Computed values

Compound & Symmetry & Case & Functional & Result \\
\hline
monoclinic C$_3$H$_9$ClSi & No. 11 & - & HSE06+BSE & binding energy of the lowest Q = 0 exciton 1.552 eV; optical gap (lowest bright exciton) 6.099 eV; index of refraction at 589 nm (excitons included) 1.669 \\
rhombohedral YOI & No. 166 & (0001)-plane biaxial strain: +2.4% & HSE06+BSE & binding energy of the lowest Q = 0 exciton 0.399 eV; index of refraction at 589 nm (excitons included) 2.198 \\